crystal  space group  functional  formation energy [eV per atom]
LiBa2SrGaP2H2S  Pmm2  SCAN  -1.12
K8Ag4InAl3As8  Pccm  r²SCAN+rVV10  -0.55
Li4MoO5  C2/c  r²SCAN+U  -2.26
MgZnAl2Sb2Te2  P21  r²SCAN  -0.51
CdMnFe4O8  F-43m  r²SCAN+U  -1.69
TiV6O17  C2/m  r²SCAN+D4  -2.56
TlPb2  P-3m1  PBEsol  -0.01
Sr7Mn4O15  I4/mmm  r²SCAN+U  -2.70
GeSi3C4  I-42m  r²SCAN  -0.13
Li2AlC  R3m  r²SCAN  0.05
WCo6Ga  Fm-3m  r²SCAN  0.14
Ge9O3N10  P6_3  r²SCAN  -0.42
TiMoC2  R-3m  r²SCAN  -0.52
CdInGeAsSeBr2  P3m1  r²SCANh  -0.66
Zn4GeO6  R3  HSE06  -1.56
InTaS3  Pnma  r²SCAN+rVV10  -0.91